Calculated properties

According to r2SCAN+rVV10, a-GeAsTe (atomic ratio Ge:As:Te = 25:15:60) (remark: a learned potential made the glass; this method failed its lab check; its conductivities tend to be low) has a diffuson thermal conductivity (Allen-Feldman) at room temperature of 0.131 W/m-K and a thermal diffusivity D at room temperature of 0.108 mm²/s. At the r2SCAN+rVV10 level, amorphous Al59Si41 oxide (remark: a learned potential made the glass; this method failed its lab check; its conductivities tend to be low) shows a diffuson thermal conductivity (Allen-Feldman) at room temperature of 1.07 W/m-K and a thermal diffusivity D at room temperature of 0.517 mm²/s. At the r2SCAN+rVV10 level, a-Sn–In–Zn–O (23.6 at.% Sn, 7.6 at.% In, 5.1 at.% Zn and 63.7 at.% O) (remark: a learned potential made the glass; this method failed its lab check; its conductivities tend to be low) shows a diffuson thermal conductivity (Allen-Feldman) at room temperature of 0.793 W/m-K and a thermal diffusivity D at room temperature of 0.321 mm²/s. At the r2SCAN+rVV10 level, a-Hf–La–O–N (30.7 at.% Hf, 3.8 at.% La, 62.2 at.% O and 3.3 at.% N) (remark: a learned potential made the glass; this method failed its lab check; its conductivities tend to be low) shows a diffuson thermal conductivity (Allen-Feldman) at room temperature of 0.819 W/m-K and a thermal diffusivity D at room temperature of 0.330 mm²/s. At the r2SCAN+rVV10 level, amorphous Zr31Ti28Al26Hf15 oxide (remark: a learned potential made the glass; this method failed its lab check; its conductivities tend to be low) shows a diffuson thermal conductivity (Allen-Feldman) at room temperature of 1.03 W/m-K and a thermal diffusivity D at room temperature of 0.404 mm²/s. According to r2SCAN+rVV10, a-Si–Ba–Ge–O (25.8 at.% Si, 6 at.% Ba, 3.5 at.% Ge and 64.7 at.% O) (remark: a learned potential made the glass; this method failed its lab check; its conductivities tend to be low) has a diffuson thermal conductivity (Allen-Feldman) at room temperature of 0.688 W/m-K and a thermal diffusivity D at room temperature of 0.395 mm²/s. According to r2SCAN+rVV10, a-SiC:H (33 at.% Si, 61 at.% C and 6 at.% H, 2.788 g/cc) (remark: a learned potential made the glass; this method failed its lab check; its conductivities tend to be low) has a diffuson thermal conductivity (Allen-Feldman) at room temperature of 1.29 W/m-K and a thermal diffusivity D at room temperature of 0.610 mm²/s. According to r2SCAN+rVV10, amorphous Si66Zr19La15 oxynitride with 31% N (remark: a learned potential made the glass; this method failed its lab check; its conductivities tend to be low) has a diffuson thermal conductivity (Allen-Feldman) at room temperature of 0.787 W/m-K and a thermal diffusivity D at room temperature of 0.387 mm²/s.